MnPt₂CoB₂ (Cm) | PET-OMat-S (machine-learned potential) | average volume per atom: 11.0 A^3/atom
beta-Sn₃N₄ | PET-OMat-S (machine-learned potential) | average volume per atom: 17.1 A^3/atom